Compound & Case & Theory & Remark & E − E$_{polar}$ [meV per 4-atom cell] \\
\hline
an SnS-type monolayer of GeS & at +2% strain along the armchair axis with the other axis held, in a form with no polar shift, on the polar form's lattice & LDA & not checked against measurements & 125.58 \\